Computed values

CHGNet 0.3.0+D3(BJ) (machine-learned potential) run on HfMoO5 (space group C2/c) finished: isotropic shear modulus μ (Hill approximation) = 21.41 GPa, E_Hill = 54.42 GPa, ω_max(Γ) of the simulation cell = 940.8 1/cm, ν (Hill average) = 0.271, polycrystalline P-wave velocity = 3.603 km/s, transverse acoustic velocity v_T in polycrystalline form = 2.019 km/s
PBEsol run on (010)-oriented LaAsS surface (space group Pnma), thickness t = 5.9 Å finished: computed VBM–CBM gap = 0.00 eV
r²SCAN run on TiSnPtS₆ (space group Cm), neutral Pt self-interstitial, 27-atom supercell, referenced to the pure elements (remark: doubtful: it includes the strain energy of another functional's geometry) finished: E_f = 1.11 eV
r²SCAN+D3(BJ)-ATM+SOC run on Ga₂PBi (space group I4̄2d), neutral vacant Bi site, 32-atom supercell, referenced to the pure elements (remark: doubtful: it includes the strain energy of another functional's geometry) finished: E_f = 2.69 eV
r²SCAN run on Hf3Pd3Zn2 (space group P63/mcm), Li substituting for Pd, 1 in 12 finished: near-Fermi-level density of states (DOS, window half-width ≈ 0.4 eV) = 0.587 states/eV per atom
PBEsol run on (100)-oriented Rb₂PdH₄ surface (space group P4₂/mnm), thickness t = 5.8 Å finished: CBM depth below vacuum = 1.37 eV
EAM (force field) run on PtPdNi₂ (space group R3m) finished: C44 = 44.05 GPa, ν (Hill average) = 0.365, polycrystalline P-wave velocity = 4.246 km/s, transverse acoustic velocity v_T in polycrystalline form = 1.960 km/s, elastic-constant Debye temperature T_D = 280.6 K
r²SCAN run on Sc3MnS6 (space group R3), Ti substituting for Sc (site 1 of 3), 1 in 9 finished: near-Fermi-level density of states (DOS, window half-width ≈ 0.4 eV) = 0.226 states/eV per atom, spin polarization near E_F = 98.38 %, total spin magnetic moment of the cell = 13 μB, largest local magnetic moment (spin contribution) = 4.291 μB